When bcc Fe (110) (5.9 Å slab) is calculated with DFT-PBEsol, the mean nearest-neighbour distance is 2.412 Å, the film thickness (nucleus to nucleus) is 3.983 Å and the shortest nearest-neighbor distance is 2.412 Å.
When B19 IrW (001) (9.6 Å slab) is calculated with DFT-r2SCAN, the mean nearest-neighbour distance is 2.701 Å, the film thickness (nucleus to nucleus) is 7.792 Å and the shortest nearest-neighbor distance is 2.683 Å.
We ran DFT-r2SCAN on the (10-11) surface of hcp Ru (P63/mmc) (6.1 Å film) and found that its mean nearest-neighbour distance is 2.559 Å, its film thickness (nucleus to nucleus) is 4.276 Å and its shortest nearest-neighbor distance is 2.531 Å.
We ran DFT-r2SCAN on intermetallic YPt5Al2 (100) (I4/mmm) (8.1 Å slab) and found that its mean nearest-neighbour distance is 2.587 Å, its film thickness (nucleus to nucleus) is 6.504 Å and its shortest nearest-neighbor distance is 2.484 Å.
We ran DFT-r2SCAN on the (100) surface plane of tantalum vanadium carbide Ta3V2C5 (C2/m) (8.9 Å slab) and found that its mean nearest-neighbour distance is 2.018 Å, its film thickness (nucleus to nucleus) is 7.611 Å and its shortest nearest-neighbor distance is 1.909 Å.
When a (001) thin film of cadmium hafnium fluoride CdHfF6 (ca. 8 Å thick, outermost fluorine exchanged for bromine) is calculated with DFT-PBEsol, the mean nearest-neighbour distance is 2.104 Å, the thickness d from the bottommost to the topmost atom is 9.635 Å and the distance from a substituent to the closest unsubstituted atom of the slab is 2.501 Å.
When the (001) surface of RbI3 (Pnma) (14.7 Å film) is calculated with DFT-HSE06, the mean nearest-neighbour distance is 3.106 Å, the film thickness (nucleus to nucleus) is 14.92 Å and the shortest nearest-neighbor distance is 2.784 Å.
When intermetallic PtCu2Al2 (11-20) (P3m1) (8.1 Å slab) is calculated with DFT-r2SCAN, the mean nearest-neighbour distance is 2.456 Å, the film thickness (nucleus to nucleus) is 6.269 Å and the shortest nearest-neighbor distance is 2.371 Å.
When intermetallic Ca2LaCu4Ga2 (110) (C2/m) (7.8 Å slab) is calculated with DFT-r2SCAN, the mean nearest-neighbour distance is 2.617 Å, the film thickness (nucleus to nucleus) is 6.861 Å and the shortest nearest-neighbor distance is 2.435 Å.
When a (100) film of CuAl8 (about 8 Å thick ({110} on the underlying cubic axes), with Ti for the outermost Al) is calculated with DFT-PBEsol, the mean nearest-neighbour distance is 2.577 Å, the thickness d from the bottommost to the topmost atom is 6.929 Å and the distance from a substituent to the closest unsubstituted atom of the slab is 2.653 Å.
When the (010) surface plane of hafnium titanium germanide Hf2Ti3Ge4 (P21/c) (6.8 Å slab) is calculated with DFT-r2SCAN, the mean nearest-neighbour distance is 2.602 Å, the film thickness (nucleus to nucleus) is 5.628 Å and the shortest nearest-neighbor distance is 2.558 Å.
We ran DFT-PBEsol on the (110) surface plane of cobalt boride CoB (Pnma) (7.8 Å slab) and found that its mean nearest-neighbour distance is 1.918 Å, its film thickness (nucleus to nucleus) is 7.002 Å and its shortest nearest-neighbor distance is 1.776 Å.
When the (10-10) surface of Sc2BiSe (R-3m) (3.4 Å film) is calculated with DFT-r2SCAN, the mean nearest-neighbour distance is 2.706 Å, the film thickness (nucleus to nucleus) is 5.368 Å and the shortest nearest-neighbor distance is 2.621 Å.
When intermetallic TiMnFePt (110) (F-43m) (6.4 Å slab) is calculated with DFT-PBEsol (remark: doubtful), the mean nearest-neighbour distance is 2.488 Å, the film thickness (nucleus to nucleus) is 4.481 Å and the shortest nearest-neighbor distance is 2.356 Å.
When AlAs4BGa2 (11-20) (R3m) (7.7 Å slab) is calculated with DFT-HSE06, the mean nearest-neighbour distance is 2.288 Å, the film thickness (nucleus to nucleus) is 6.615 Å and the shortest nearest-neighbor distance is 2.030 Å.
When a (100) thin film of intermetallic Fe4Pt2Pd2Ni (ca. 11 Å thick, in the ordered crystal's own setting, outermost Pd sites occupied by Ag) is calculated with DFT-PBEsol, the mean nearest-neighbour distance is 2.509 Å, the thickness d from the bottommost to the topmost atom is 9.504 Å and the distance from a substituent to the closest unsubstituted atom of the slab is 2.633 Å.
We ran DFT-r2SCAN on intermetallic LaZrCu (100) (Cmcm) (10.1 Å slab) and found that its mean nearest-neighbour distance is 2.787 Å, its film thickness (nucleus to nucleus) is 9.306 Å and its shortest nearest-neighbor distance is 2.515 Å.
When intermetallic MgRuIn2 (010) (Cmcm) (10.5 Å slab) is calculated with DFT-r2SCAN, the mean nearest-neighbour distance is 2.684 Å, the film thickness (nucleus to nucleus) is 8.975 Å and the shortest nearest-neighbor distance is 2.588 Å.
We ran DFT-r2SCAN on the (110) surface of TiTaIr2 (P4/mmm) (6.1 Å film) and found that its mean nearest-neighbour distance is 2.652 Å, its film thickness (nucleus to nucleus) is 4.521 Å and its shortest nearest-neighbor distance is 2.577 Å.
We ran DFT-r2SCAN on intermetallic LaY2In3 (110) (P4/mmm) (10.6 Å slab) and found that its mean nearest-neighbour distance is 3.255 Å, its film thickness (nucleus to nucleus) is 8.319 Å and its shortest nearest-neighbor distance is 3.208 Å.
When intermetallic Mg4Sn3 (110) (Immm) (7.9 Å slab) is calculated with DFT-r2SCAN, the mean nearest-neighbour distance is 3.089 Å, the film thickness (nucleus to nucleus) is 5.339 Å and the shortest nearest-neighbor distance is 3.050 Å.
When a (110) film of TiNb (about 10 Å thick, with Ta for the outermost Nb) is calculated with DFT-PBEsol, the mean nearest-neighbour distance is 2.724 Å, the thickness d from the bottommost to the topmost atom is 7.079 Å and the distance from a substituent to the closest unsubstituted atom of the slab is 2.733 Å.
We ran r2SCAN+D3(BJ) on an atomically thin sheet of BiGeTe3 (P-31m) (1-layer) and found that its mean nearest-neighbour distance is 2.667 Å, its thickness d from the bottommost to the topmost atom is 4.032 Å and its lattice parameter a is 7.343 Å.
When the (010) surface plane of yttrium titanium nitride Y5TiN6 (C2/m) (10.1 Å slab) is calculated with DFT-r2SCAN, the mean nearest-neighbour distance is 2.188 Å, the film thickness (nucleus to nucleus) is 8.401 Å and the shortest nearest-neighbor distance is 1.903 Å.